Task: estimate the DFT-r2SCAN result for the 119Sn Mössbauer spectrum of SnNi8As2 (space group P-1).
Answer: δ(Sn) relative to CaSnO3 or SnO2 1.40 mm/s, ΔE_Q(Sn) -1.51 mm/s, electric field gradient V_zz at Sn 18.1 ×10²¹ V/m² and EFG asymmetry parameter η at the Sn site 0.19

Q: What does DFT-r2SCAN give for the 119Sn Mössbauer spectrum of SnAg3Y2S6 (space group C2/m)?
A: The δ(Sn) relative to CaSnO3 or SnO2 is 2.85 mm/s, the ΔE_Q(Sn) is -0.13 mm/s, the electric field gradient V_zz at Sn is 1.56 ×10²¹ V/m² and the EFG asymmetry parameter η at the Sn site is 0.17.